Q: What does GGA-PBEsol give for Ga2AlN3 (#156)?
A: The volume is 11.1 Å³/atom.

Task: estimate the TASK result for bismuth manganese trioxide (#15) (spins ferromagnetic).
Answer: DOS near E_F (about ±0.4 eV) 0.099 states/eV per atom, DOS spin polarization near E_F 100 % and largest local spin magnetic moment μ_spin 4.210 μB
In the lab, BiMnO3 (monoclinic perovskite, C2) shows an ordered moment of 3.2 μB (for Mn, 20 K, neutron powder diffraction).

Task: estimate the OFR2 result for CrMoP2 (#187) (P-6m2 order with 19% unlike pairs) (remark: doubtful: it includes the strain energy of another functional's geometry).
Answer: energy relative to the P-6m2 ordering with 12% unlike pairs -0.783 meV/atom

Q: What does HSE give for ordered ZrRhGa0.5Al0.5 (#187)?
A: The calculated band-gap energy is 0.00 eV.

Task: estimate the GGA-PBEsol result for neptunium trihydride (#164) (+2.4% biaxial strain in the (0001) plane).
Answer: lattice strain Δd/d_0 of the (0001) planes -0.715 %

Task: estimate the RPA@r²SCAN result for PbAs2S4 (#166).
Answer: E_form -0.25 eV atom⁻¹

Q: What does MS2 give for MoNi9Sb2 (#123)?
A: The DOS near E_F (about ±0.4 eV) is 0.956 states/eV per atom.

Task: estimate the PET-OMat-S (machine-learned potential) result for Co6CdCu2Si3 (#65).
Answer: volume 11.6 Å³/atom